- Pt6AgSb (Fm-3m): r²SCAN+D3(BJ) volume per atom 15.8 Å³ per atom
- Mg3TaPd4 (P4/mmm): DFT (PBEsol) volume per atom 15.5 Å³ per atom
- Sn2ZrS2Se4 (#156), ε_[0001] = -1.2%, uniaxial: DFT (LDA) volume per atom 23.0 Å³ per atom
- NiHfP (#187), -1.2% biaxial strain parallel to (0001): hybrid DFT (HSE06) volume per atom 14.1 Å³ per atom
- RuNi (#123): PET-OMat-S (machine-learned potential) volume per atom 12.3 Å³ per atom
- Pt2Mn3 (#123), ε_[100] = +2%, uniaxial: DFT (r2SCAN) (remark: not the ground state; doubtful) volume per atom 15.1 Å³ per atom
- RhRu3Mo2Si2 (#107): MS-PBEl volume per atom 13.4 Å³ per atom
- TlCu3O2 (P2): DFT (PBEsol) volume per atom 15.7 Å³ per atom